DFT results

Sc2Zn3Si in Fmmm | vdW-DF3-opt2 | heat of formation -0.5 eV/atom
disilver dichromate in C2/m, #12, vanadium-for-chromium substitution, substituted fraction x = 1/6 | PBEsol (remark: doubtful) | M_tot per cell 0.235 Bohr magnetons | maximum local spin moment 0.031 Bohr magnetons
Fr3As in P6_3/mmc, #194, (0001) surface plane, 22.7 Å thick | v2-sregTM | density of states N(E) averaged over approximately E_F ± 0.2 eV 0.753 states/eV per atom
Co3Si in P6_3/mmc, #194, indium-for-silicon substitution, substituted fraction x = 1/6 | r2SCAN (remark: doubtful: the cells may be in different spin or electronic states, so their differences needn't come from the stated change) | unit cell dimension a 4.970 angstrom | cell length c 4.126 angstrom | avg. dopant–NN distance (12 neighbors) 2.590 angstrom | atomic volume change ΔΩ/Ω_0 8.942 %